When La6Mg5Bi (space group Cmmm) is calculated with r2SCAN meta-GGA, the width of the hyperbolic region is 0.00 eV and the interband ε2 averaged over 800–2500 nm is 36.

We ran r2SCAN meta-GGA on MnNi3Ga2 (space group P4/mmm) and found that its width of the hyperbolic region is 0.00 eV and its interband ε2 averaged over 800–2500 nm is 36.

We ran r2SCAN meta-GGA on Sr2ZnIn3 (space group No. 25) and found that its width of the hyperbolic region is 0.08 eV and its interband ε2 averaged over 800–2500 nm is 17.

When Ba2AgAu (space group No. 38) is calculated with r2SCAN meta-GGA, the width of the hyperbolic region is 0.00 eV and the interband ε2 averaged over 800–2500 nm is 21.

When LaPtAl4 (space group Cmcm) is calculated with r2SCAN meta-GGA, the width of the hyperbolic region is 0.00 eV and the interband ε2 averaged over 800–2500 nm is 38.

When Ca3Cu2In7 (space group R-3m) is calculated with r2SCAN meta-GGA, the width of the hyperbolic region is 0.00 eV and the interband ε2 averaged over 800–2500 nm is 43.

We ran r2SCAN meta-GGA on Sc2Ni3Cu (space group No. 194) and found that its width of the hyperbolic region is 0.00 eV and its interband ε2 averaged over 800–2500 nm is 55.

We ran r2SCAN meta-GGA on Sr2CuAu4Zn3 (space group P-4m2) and found that its width of the hyperbolic region is 0.00 eV and its interband ε2 averaged over 800–2500 nm is 33.